First-principles data

At the PBEsol level, Ra$_2$YAsO$_6$ in Fm$\bar{3}$m, cubic shows a static dielectric constant ε$_0$ of 20. At the PBEsol level, MgCd$_3$S$_3$Se in P3m1, trigonal (-1.2% isotropic strain within the (0001) plane) (remark: doubtful) shows a static dielectric constant ε$_0$ of 9. According to PBEsol, SnZrICl$_5$ in P1, triclinic has a static dielectric constant ε$_0$ of 28. According to PBEsol, Rb2Pb2STe2 in C2/m (remark: doubtful) has a static dielectric constant ε$_0$ of 16. At the PBEsol level, InBN2 in P-4m2 (at 1.5 GPa) (remark: doubtful) shows a static dielectric constant ε$_0$ of 18. At the PBEsol level, CsLiHgTe$_2$ in I$\bar{4}$m2, tetragonal (remark: doubtful) shows a static dielectric constant ε$_0$ of 14. According to r2SCAN, RbCdGaBr6 in P312 (on the lattice of RbCdInBr6) has a static dielectric constant ε$_0$ of 8. At the r2SCAN level, CaSb$_2$SnO$_6$ in R3, rhombohedral (under +1.5% shear between [1$\bar{1}$00] and [0001]) shows a static dielectric constant ε$_0$ of 8. According to PBEsol, HfSnGe2O8 in Imm2 has a static dielectric constant ε$_0$ of 27. At the r2SCAN+D3(BJ)-ATM level, chalcopyrite AgAlS$_2$ in I$\bar{4}$2d, tetragonal shows a static dielectric constant ε$_0$ of 8. At the PBEsol level, Cs$_2$TiF$_6$ in P$\bar{3}$m1, trigonal (cell parameters taken from Cs$_2$HfF$_6$) (remark: doubtful: two programs disagree under PBEsol) shows a static dielectric constant ε$_0$ of 12. At the PBEsol level, Ca$_2$Zn$_2$O$_2$SeTe in P3m1, trigonal (remark: doubtful) shows a static dielectric constant ε$_0$ of 13. According to PBEsol, RbKCaH4 in I4mm has a static dielectric constant ε$_0$ of 13. At the r2SCAN level, AgTeO in P1, triclinic shows a static dielectric constant ε$_0$ of 14. According to r2SCAN, SrAl$_4$O$_7$ in C2/c, monoclinic has a static dielectric constant ε$_0$ of 7. At the r2SCAN level, KNa4CuO2Se in P4/mmm (+1.5% uniaxial strain along [001]) shows a static dielectric constant ε$_0$ of 8.